Simulation summary

1. iron platinum (001) (P4/mmm)/tantalum nitride (100) (Fm-3m) stack: r²SCAN+rVV10 work of separation per unit area 3.31 J m-2, shortest nearest-neighbour distance across the interface 2.44 Å, contact potential across the interface 2.17 eV
2. rubidium calcium fluoride (110) (Pm-3m)/antimony trisulfide (100) (Pnma) stack: r²SCAN+rVV10 work of separation per unit area 0.29 J m-2, shortest nearest-neighbour distance across the interface 2.36 Å, potential step due to the interface dipole -0.25 eV
3. I4/mmm Ca4As2O(001) on I41/amd HfSiO4(110): r²SCAN+rVV10 work of separation per unit area 0.54 J m-2, shortest nearest-neighbour distance across the interface 2.36 Å, potential step due to the interface dipole -0.14 eV
4. zirconium trisulfide (001) (P21/m)/calcium metaniobate (010) (Pbcn) stack: r²SCAN+rVV10 work of separation per unit area 0.31 J m-2, shortest nearest-neighbour distance across the interface 3.06 Å, potential step due to the interface dipole -0.35 eV
5. Ta3AlC2(0001) (P63/mmc)/LuPd(111) (Pm-3m) stack: r²SCAN+rVV10 work of separation per unit area 3.35 J m-2, shortest nearest-neighbour distance across the interface 2.64 Å, contact potential across the interface 1.14 eV
6. CuAu3(110) (Pm-3m)/Bi2Al4O9(010) (Pbam) stack: r²SCAN+rVV10 (remark: this method failed a lab check: work of separation) work of separation per unit area 0.57 J m-2
7. molybdenum ditelluride (001) (P21/m)/dysprosium(0001) (P63/mmc) stack: r²SCAN+rVV10 work of separation per unit area 2.31 J m-2, shortest nearest-neighbour distance across the interface 2.98 Å, contact potential across the interface 1.44 eV
8. NbRu(111) (P4/mmm)/praseodymium oxysulfide (01-11) (P-3m1) stack: r²SCAN+rVV10 (remark: this method failed a lab check: work of separation) work of separation per unit area 1.99 J m-2
9. cadmium selenide (11-20) (P63mc)/tellurium(10-10) (P3121) stack: r²SCAN+rVV10 work of separation per unit area 0.22 J m-2, shortest nearest-neighbour distance across the interface 3.32 Å, potential step due to the interface dipole 0.16 eV
10. P63/mmc InGaO3(0001) on P63/mmc GaSe(0001): r²SCAN+rVV10 work of separation per unit area 0.27 J m-2, shortest nearest-neighbour distance across the interface 3.17 Å, potential step due to the interface dipole -0.78 eV
11. HoMg(110) (Pm-3m)/tellurium(10-10) (P3121) stack: r²SCAN+rVV10 (remark: this method failed a lab check: work of separation) work of separation per unit area 2.41 J m-2
12. beryllium telluride (110) (F-43m)/cesium dichloroiodide (11-20) (R-3m) stack: r²SCAN+rVV10 work of separation per unit area 0.22 J m-2, shortest nearest-neighbour distance across the interface 2.06 Å, potential step due to the interface dipole 0.80 eV
13. ruthenium aluminide (110)/osmium diboride (110) interface: r²SCAN+rVV10 (remark: this method failed its lab check) interface separation energy 4.11 J m-2, min(W_sep, 2γ_metal) 4.11 J m-2, contact angle 59 degrees
14. cerium(111)/titanium monoboride (101) interface: r²SCAN+rVV10 interface separation energy 3.57 J m-2, min(W_sep, 2γ_metal) 2.87 J m-2, contact angle 0 degrees, interface spacing 1.78 Å
15. HoMg(100) (Pm-3m)/neodymium monoselenide (100) (Fm-3m) stack: r²SCAN+rVV10 work of separation per unit area 1.31 J m-2, shortest nearest-neighbour distance across the interface 2.78 Å, contact potential across the interface 0.40 eV
16. Fm-3m Co2FeAl(110) on Pnma P2O5(100): r²SCAN+rVV10 (remark: this method failed a lab check: work of separation) work of separation per unit area 0.24 J m-2